compound & symmetry & system & theory & remark & result \\
\hline
bixbyite In2O3 & Ia-3 & Hf on In's site next to interstitial F, charge +1, spin 1/2, on the In site with 6 O at a mean 2.19 Å, about C1 symmetry, nucleus: In with 6 O at 2.09 to 2.23 Å, 2.13 Å from the atom with the most spin & HSE06 hybrid DFT & a lower, rearranged state exists; the isotropic part lacks core polarization & principal ¹¹⁵In hyperfine value (smallest in size) -86.7 MHz; principal ¹¹⁵In hyperfine value (middle in size) -89.1 MHz; principal ¹¹⁵In hyperfine value (largest in size) -94.5 MHz \\
the gas-phase dissociation SeMe(NiPr2)⁻ (in loosely held pieces) → Se(NiPr2)⁻ + CH3 & - & - & ωB97M-V//ωB97X-D3(BJ) & not checked against measurements & dissociation energy at 0 K 1.02 eV \\
InGaZnO₄ & P2/m, No. 10 & Sn substitutional on Ga adjacent to the F interstitial, ordered-cation model, N↑ − N↓ equivalent to 1 μB at q = +1 and 0 μB at q = 0 & HSE06 hybrid DFT & - & transition level above valence band (+1/0) 0.62 eV; transition level below conduction band (+1/0) 2.40 eV \\
clean Ir(111) & - & Cl atom (in Cl3Mo; bonded to Mo) of the adsorbed product of the step MoCl4* → MoCl3* + Cl* (earlier: MoCl5 dissociates at its bond to Cl), surface coverage 0.98 nm⁻² & r2SCAN+rVV10 & the product may have lower forms & bond length Cl-Mo 2.34 Å; height above the adsorbate-free surface's top heavy atom 4.4 Å \\
O vacancy with added NH near the interface of SiO2 on Si(001) (model 2) & - & located in Si, interface 1 at a distance of 0.8 Å & HISS & one site in one model; not checked against measurements & binding energy (positive if bound) relative to a free NH radical (charge 0 before and after) 4.98 eV; binding energy (positive if bound) relative to a free NH radical (Fermi level at the VBM of Si) 4.98 eV; binding energy (positive if bound) relative to a free NH radical (Fermi level at mid-gap of Si) 4.98 eV; binding energy (positive if bound) relative to a free NH radical (Fermi level at the CBM of Si) 4.98 eV \\
SiGe (F-43m) with Cd on 1.56% of the Si sites (3.7×10²⁰ cm⁻³) & - & ordered alloy, periodic array of neutral dopants, at the undoped r2SCAN lattice, no spin-orbit coupling & r2SCAN meta-GGA & not checked against measurements; its carriers are neither clearly free nor bound & shift of the conduction band edge on doping (aligned at the host's cores) 0.036 eV; spectral weight kept by the conduction band edge 98 %; share of the conduction band edge on Cd 0.4 % \\
1L-SnSe₂ on polar 1L-CuBiP₂Se₆ & - & (√3×√3)R30° on (1×1), polar layer strained to fit, with SnSe₂ on its Cu-free face and its dipole pointing away from that face & r2SCAN+rVV10 & not checked against measurements & valence band maximum relative to the vacuum above (at 0.50 of the way from Γ to M in the supercell's folded zone) -6.100 eV; share of the valence band maximum on layer 1 from the bottom 96 %; share of the valence band maximum on layer 2 from the bottom 4 %; conduction band minimum relative to the vacuum above (at M in the supercell's folded zone) -5.200 eV; share of the conduction band minimum on layer 1 from the bottom 6 %; share of the conduction band minimum on layer 2 from the bottom 94 % \\
a-SiO_x with x = 1.75 (simulation cell: Si₄₀O₇₀) & - & one HF molecule & PBE0-D3(BJ) on r2SCAN+rVV10 geometries & not checked against measurements; the glass is a bond-switching model; in some cells one of the path's saddles is unconfirmed, so the barrier may be too low & barrier to permeation (highest point of the easiest path through the glass, relative to the free gas, median over 5 cells) 0.20 eV; barrier to diffusion (highest point of the easiest path through the glass, relative to the lowest site, median over 5 cells) 0.57 eV \\
bare (0001) β-Si₃N₄ & - & surface Si atom (bonded to 3 N, and to C of the adsorbate; 0.2 Å below the adsorbate-free surface's top heavy atom; one of 2 alike) beside reacted SiH3(NiPr2) (split into C6H14NSi (on N and Si), H (on Si) and 2 × H (on N)), surface coverage 0.67 nm⁻² & r2SCAN on r2SCAN+rVV10 geometries & the surface is metastable, as it has a lower form; other products may be lower & Bader charge of Si (ground state) 2.97 e; Bader charge of Si (with the core hole, counting its charge) 2.55 e \\
m-HfO₂ & - & Si substitutional on Hf adjacent to the H interstitial, spin state with total moment 1 μB for defect charge 0 and 0 μB for defect charge -1 & r2SCAN meta-GGA & one charge is never the lowest (negative U); one vibration describes it poorly; from an extrapolated curve; such values missed their lab check & Huang Rhys factor (charge 0, from the geometry of charge -1) 17 \\
an As vacancy with added 2 H near the interface of Al2O3 on As-terminated GaAs(001) & - & 0.7 Å into the GaAs from interface 1, the upper As-terminated (001) face of GaAs against Al2O3 & HSE06 hybrid DFT & one site in one model; the defect moves or rebonds away from this site; includes a wider rearrangement of the stack; not checked against measurements & binding energy (positive if bound) relative to 2 free H atoms (charge +1 before and after) 6.06 eV; binding energy (positive if bound) relative to 2 free H atoms (charge 0 before and after) 5.12 eV; binding energy (positive if bound) relative to 2 free H atoms (Fermi level at the VBM of GaAs) 6.04 eV \\
monoclinic ZrO₂ & P2₁/c, No. 14 & La substitutional on Zr adjacent to a La substitutional on Zr, charge -1, spin 1/2, about C1 symmetry, nucleus: O with 2 Zr at 2.18 Å and 1 La at 2.54 Å, with the most spin & HSE06 hybrid DFT & this charge is never the stable one & isotropic ¹⁷O hyperfine coupling a -46.1 MHz; axial ¹⁷O hyperfine coupling b (A∥ = a + 2b) -123 MHz; quadrupole coupling eQVzz/h of ¹⁷O -14.6 MHz; field-gradient asymmetry η 0.28; net spin on the atom (in its Voronoi cell) 0.831 electrons; net s spin on the atom (in its PAW sphere) 0.012 electrons \\
gas-phase loss of an Cl atom from NbCl₅(py), giving NbCl₄(py) & - & py: pyridine & r2SCAN-D4//ωB97X-D3(BJ) & not checked against measurements & bond dissociation energy at 0 K 3.19 eV \\
A-La₂O₃ & - & Fe substitutional on La, spin state with total moment 6 μB for defect charge +1 and 5 μB for defect charge 0 & DD-r2SCAN & the host also self-traps holes; such barriers missed their lab check, and real ones can be far lower & Marcus capture barrier (hole capture at charge 0) 0.00 eV \\
Zn₄SeS₃ & P-43m, No. 215 & Si substitutional on S, ordered compound, μ_i set to the pure elements & r2SCAN with HSE06 band edges & not checked against measurements & formation energy with Fermi level in mid gap 4.56 eV; most stable charge with Fermi level in mid gap 0.00 e \\
BaTiO₃ & P4mm, No. 99 & tetragonal perovskite phase, [101] shear on (010), remaining stresses relaxed to zero & r2SCAN meta-GGA & in r2SCAN the structure is unstable, or nearly so, even before it's strained; the structure may change to another form before the highest stress & strain normal to the plane (at 1.92% shear strain) 1.8 %; strain normal to the plane (at 2.4% shear strain) 1.9 %; strain normal to the plane (at 3.5% shear strain) 2.3 %; strain normal to the plane (at 7% shear strain) 3.9 %; strain normal to the plane (at 10.5% shear strain) 6.5 %; strain normal to the plane (at 14% shear strain) 10.6 % \\
reaction Ru(C6H6)(chd)* → Ru(chd)* + C6H6* on Ru(10-15) precovered with 1.2 chd per nm² & - & 1.69 nm² cell, chd: 1,3-cyclohexadiene & optB88-vdW//rev-vdW-DF2 & the same calculation in rev-vdW-DF2 missed its lab check on clean surfaces' barriers; DFT didn't follow the whole path & energy of the transition state relative to the gas-phase reactant -2.90 eV \\
α-Al2O3 & R-3c & N on O's site next to Zr on Al's site, charge +1, spin 1/2, about C1 symmetry, nucleus: O with 4 Al at 1.85 to 2.02 Å, 2.62 Å from the atom with the most spin & HSE06 hybrid DFT & - & isotropic ¹⁷O hyperfine coupling a -15.4 MHz; axial ¹⁷O hyperfine coupling b (A∥ = a + 2b) -7.76 MHz; quadrupole coupling eQVzz/h of ¹⁷O 2.31 MHz; field-gradient asymmetry η 0.53; net spin on the atom (in its Voronoi cell) 0.044 electrons; net s spin on the atom (in its PAW sphere) 0.002 electrons \\
elementary step SiBr₃* → SiBr₂* + Br* on the Si-terminated (210) surface of HfSi (cell with b < c < a) & - & - & rev-vdW-DF2 & this method missed its lab check & activation barrier from the adsorbed reactant 0.06 eV \\
H_i near the Al₂O₃/InP(001) interface with In termination & - & 1.7 Å into the InP from interface 2, the lower cation-terminated (001) face of InP against Al2O3, bonded to 1 P at charge +1, bonded to 1 P at charge -1 & TASK & one site in one model; a metastable level in HSE06; its depth differs with its charge; the same calculation in HSE06 missed its lab check & transition level above valence band of InP (0/-1) 1.25 eV \\
H_i defect in amorphous In-W oxide, cation ratio In:W = 14:1 & - & 156-atom model no. 4 & DD-PBE0 & a learned potential made the glass; the activation energy is too high, to judge by measurements on In-Ga-Zn oxides & long-range migration barrier from the deepest site (charge +1) 1.16 eV \\
gas-phase protonolysis of the Rh–Cp bond in CpRh(C2H4)2 by CH₃SH, giving Rh(C₂H₄)₂(CH₃S) + CpH & - & - & PBE0-D3(BJ)//ωB97X-D3(BJ) & the same calculation in ωB97M-V missed its lab check on transition metals' reaction enthalpies & reaction enthalpy at 298 K 111.3 kJ/mol \\
Pt & Fm-3m, No. 225 & (5 -1 1) face, unreconstructed (100) vicinal & LDA on rescaled PBEsol geometries & not checked against measurements & work function 5.93 eV \\
In-Ga-Zn oxide (amorphous, 4:1:1 metal atomic ratio) & - & O atom (bonded to 3 In; to 3 In and 1 Zn without the defect; 2.58 Å from the defect) at an O vacancy holding one H (charge +1; as H on metal; the missing O was bonded to 3 In; nearest metals In at 2.1 Å, In at 2.2 Å, In at 2.9 Å, In at 3.7 Å and In at 3.7 Å) & HSE06 on r2SCAN geometries & such values missed their lab check; a learned potential made the glass & quadrupole coupling C_Q of ¹⁷O 5.20 MHz \\
CdTe & F-43m, No. 216 & [211] tensile deformation with full transverse and shear relaxation & RPBE & not checked against measurements & engineering tensile strain at the peak stress 15.7 % \\
H₃O⁺-assisted cleavage of the Si–N bond of Si(NH₂)₂F-N(SiH₃)₂ (a Si3N4 model cluster) by H₃PO₄ in water & - & associative reaction path, 1 M etchant as a preformed complex, 3 added explicit waters & LC-ωPBE-D3(BJ)/SMD//B3LYP-D4 & this method missed its lab check; in ωB97M-V/SMD it lies below a neighboring minimum, so is no barrier from that side & Gibbs energy of the fourth transition state relative to the separated reactants (H transfer, 25 °C) -96.7 kJ/mol \\
Ta₂C & P-3m1, No. 164 & K diffusing by the vacancy mechanism, replacing tantalum, with a tantalum-site vacancy as its partner & RPBE on r2SCAN geometries & not checked against measurements; activation energies built on it missed their lab check & migration barrier (within the (001) plane) 4.89 eV; upper bound on the migration barrier (in all three dimensions) 7.37 eV; top of the highest hop in which the guest moves (above the lowest guest-vacancy pair) 2.83 eV \\
Si₄O₅N₂ with an amorphous structure & - & reaction Si-O + H2 → Si-H + H-O of one molecule with one Si-O bond, attack at the Si of one SiO3N1 unit, 1.62 Å bond taken as typical, leaving O shared by 2 Si with a bridging angle of 124° & PBE0-D3(BJ) on r2SCAN+rVV10 geometries & the same calculation in r2SCAN+rVV10 missed its lab check on reaction energies; a learned potential made the glass; the attacked bond doesn't fully break & reaction energy (from the free gas and the empty glass, negative if favourable) 1.93 eV \\
Ga–Sb bond cleavage in GaCl₂(H₂O)-SbH₂ (a cluster model of GaSb) by HCl in aqueous solution & - & extra explicit H2O: 3, etchant: 1 mol/L, preassociated, pathway: metal binds incoming ligand first & ωB97M-V/SMD//B3LYP-D4 & this method missed its lab check; the vibrations don't confirm a saddle; includes the metal's uptake of water; the metal may hold too few waters & electronic energy of the third transition state relative to the separated reactants (Ga-Sb breaks) -17.9 kJ/mol \\
substrate-free Hf₀.₅Zr₀.₅O₂ film 8 cation layers thick, cut parallel to the (011) plane of the monoclinic P21/c crystal & - & alternating Hf and Zr planes, 1 HCl adsorbed per 38 Å² cell on each surface & r2SCAN+rVV10 & not checked against measurements; sensitive to the arrangement of H & effective coordination number in cation layer 1 (counted from the face with the higher vacuum level) 5.8; effective coordination number in cation layer 2 (counted from the face with the higher vacuum level) 6.7; effective coordination number in cation layer 3 (counted from the face with the higher vacuum level) 6.8; effective coordination number in cation layer 4 (counted from the face with the higher vacuum level) 6.7; effective coordination number in cation layer 5 (counted from the face with the higher vacuum level) 6.7; effective coordination number in cation layer 6 (counted from the face with the higher vacuum level) 6.8 \\
thermal-mode ALD Co on Co(0001) (precursor: Co(CH₂CHCH₂)(CO)₃, co-reactant: HCOOH) & - & doses: 10 Pa for 2 s then 100 Pa for 10 s, with 5 s purges & a mean-field microkinetic model on RPBE//rev-vdW-DF2 (worse than guessing on published processes) & this model missed its lab check; the model has no sink for the precursor's carbon, so any that stays limits growth; saturation is unsure, as dense layers rebuild the surface; no growth of Co, with solid C favoured; that may be false, as this functional puts deposition too far uphill & net Co growth per cycle (100 °C) 0.0054 atoms/nm²; net Co growth per cycle (200 °C) 0.023 atoms/nm²; net Co growth per cycle (300 °C) 0.079 atoms/nm² \\
gaseous OAc & - & name: the neutral radical of the acetato ligand & G0W0@ωB97X-D3(BJ)//ωB97X-D3(BJ) & not checked against measurements & binding energy of occupied level 7 (counted from the highest, with levels of like energy grouped) 16.7 eV; binding energy of occupied level 8 (counted from the highest, with levels of like energy grouped) 16.9 eV; binding energy of occupied level 9 (counted from the highest, with levels of like energy grouped) 17.2 eV; binding energy of occupied level 10 (counted from the highest, with levels of like energy grouped) 17.5 eV; binding energy of occupied level 11 (counted from the highest, with levels of like energy grouped) 18.8 eV; binding energy of occupied level 12 (counted from the highest, with levels of like energy grouped) 19.2 eV \\